DFT results

crystal; case; method; remark; oxygen-17 quadrupolar coupling C_Q [MHz]; EFG asymmetry parameter η
InGaZnO4 (amorphous, low density, 4.75 g/cm³); "O atom (bonded to 1 In, 1 Ga and 1 Zn; 3.99 Å from the defect) at interstitial H (charge +1; as a hydroxyl; nearest metals Ga at 2.4 Å, Ga at 2.6 Å, Zn at 2.7 Å, Zn at 2.9 Å and In at 3.2 Å)"; DFT-r2SCAN; "such values missed their lab check; a learned potential made the glass"; 4.47; 0.89